DFT results

LaCo2Ga5 [Immm], (010) surface, 10.2 Å film
functional: HSE03
workfunction: 3.92 eV

CsC [Pnma]
functional: PET-MAD-S 1.6+D3(BJ) (machine-learned potential)
atomic volume: 30.8 Å3/atom

LaPd5Al2 [I4/mmm]
functional: DFT (r2SCAN)
atomic volume: 16.5 Å3/atom

ordered Hf0.8Ti0.2S0.2Se1.8 [Cm], 2D sheet, 1L
functional: vdW-DF3-opt1
VBM depth below vacuum: 5.67 eV

In2SbBi [I-42d], (110) facet, 7.0 Å thin film
functional: HLE16
electron affinity χ: 4.55 eV

TlCuZrSe3 [Cmcm], neutral Zr-on-Tl antisite defect, relative to the pure elements, supercell of 36 atoms
functional: PET-OMat-S (machine-learned potential)
ΔEf: -0.18 eV

Sr2Ca3Bi2O2 [P-4m2]
functional: DFT (LDA)
electron band mass: 0.13 m_e

Rb2LiCrBr6 [P-3m1], (10-10) facet, 6.3 Å thin film
functional: MS1
magnetic moment: 0.30 μ_B/atom

Mg4In2N [I41/amd]
functional: DFT (PBEsol)
bulk modulus: 63 GPa

TaNbIrAl3 [P63mc]
functional: DFT (r2SCAN)
density of electronic states g(E) within roughly 0.4 eV on either side of the Fermi level: 0.507 states/eV per atom
formation energy referenced to the P63/mmc phases of Ta2IrAl3 and Nb2IrAl3: 1.256 meV per atom

α-quartz SiO2 [P3221], (0001) facet, 5.5 Å thin film
functional: DFT (PBEsol)
electron affinity χ: 4.77 eV
lab value: SiO2 (phase not stated): electron affinity = 0.9 eV

Y2Pt3AlSi4 [P-4m2]
functional: r2SCAN+SOC
remark: doubtful
density of electronic states g(E) within roughly 0.4 eV on either side of the Fermi level: 0.258 states/eV per atom

4H-BaRuO3, Bi at the Ru position, site fraction 1/8
functional: DFT (LDA)
remark: doubtful: it includes the strain energy of another functional's geometry
substitution energy: 1.61 eV

Al4N3P [P3m1]
functional: PET-MAD-S 1.6 (machine-learned potential)
formation energy per atom: -1.18 eV/atom

Co6PdPtNi [Cm]
functional: vdW-DF2
remark: doubtful: it includes the strain energy of another functional's geometry
formation energy per atom: 0.13 eV/atom

Ti3Cu4Al [Pmm2], Zn substituting for Al, 1 in 4
functional: r2SCAN+SOC
density of electronic states g(E) within roughly 0.4 eV on either side of the Fermi level: 0.666 states/eV per atom